Computed values

orthorhombic ordered In0.5Ga0.5Se in Pmn2_1, Pb_{In} center, Pb doping level: 12.5% by WC (remark: doubtful) -> calculated occupied-unoccupied gap 0.000 eV
monoclinic In5GaP3As3 in Pm, Cd_{In} center (site 2 of 5), substituted fraction x = 1/10 by GGA-PBEsol -> calculated occupied-unoccupied gap 0.000 eV